We ran r2SCAN+rVV10 on the point defect Naᵢ in cadmoselite (cadmium(II) selenide) and found that its Bader charge on Na for defect charge state q = +1 is 0.84 e. When the point defect Na_Ga in monoclinic gallium sesquioxide (4i site, CN = 6 (O), mean d = 1.99 Å) is calculated with r2SCAN, the Bader charge on Na for defect charge state q = 0 is 0.86 e and the Bader charge on Na for defect charge state q = -2 is 0.86 e.